{"compound": "Ag₂AlBTeSe₃", "space_group": "P1", "method": "r2SCAN", "S-wave velocity of the polycrystalline material [km s⁻¹]": 1.847, "Debye temperature derived from elastic moduli [K]": 217.0}
{"compound": "CsRbLi₂Zn₂O₄", "space_group": "C222", "method": "r2SCAN+D3(BJ)-ATM", "calculated smallest direct gap [eV]": 3.107}
{"compound": "Rb₂YScSe₃S", "space_group": "Pm", "method": "LDA", "enthalpy of formation [eV per atom]": -1.77}
{"compound": "ZrSiC₂", "space_group": "P3m1", "method": "r2SCAN", "cell parameter a [Å]": 3.378, "lattice parameter c [Å]": 5.410, "volumetric mass density [g/cc]": 4.452, "average nearest-neighbour interatomic distance [Å]": 1.954, "minimum first-shell distance around Si [Å]": 1.852, "longest Si bond length in the first coordination shell [Å]": 2.016}
{"compound": "VTa₄NbC₆", "space_group": "P3̄m1", "method": "r2SCAN", "enthalpy of formation [eV per atom]": -0.69}
{"compound": "La₅Te", "space_group": "P4/mmm", "method": "PBEsol", "density of states N(E) averaged over approximately EF ± 0.2 eV [states/eV per atom]": 1.384, "polycrystalline shear modulus in the Voigt-Reuss-Hill approximation [GPa]": 16.53, "modulus of elasticity (Hill average) [GPa]": 42.81, "elastic stiffness coefficient c11 [GPa]": 63.08, "elastic stiffness coefficient c12 [GPa]": 12.53, "elastic stiffness coefficient c13 [GPa]": 30.64}
{"compound": "AgCu₇", "space_group": "P4/mmm", "method": "SevenNet-l3i5 (machine-learned potential)", "polycrystalline shear modulus in the Voigt-Reuss-Hill approximation [GPa]": 37.54, "modulus of elasticity (Hill average) [GPa]": 103.2, "elastic stiffness coefficient c11 [GPa]": 191.9, "elastic stiffness coefficient c12 [GPa]": 89.20, "elastic stiffness coefficient c13 [GPa]": 127.2, "elastic stiffness coefficient c33 [GPa]": 155.9}
{"compound": "Cd₃Hg₂Se₅", "space_group": "I4̄m2", "system": "-2% strain applied along the [100] axis", "method": "r2SCAN", "cell volume per atom [Å³ per atom]": 29.0}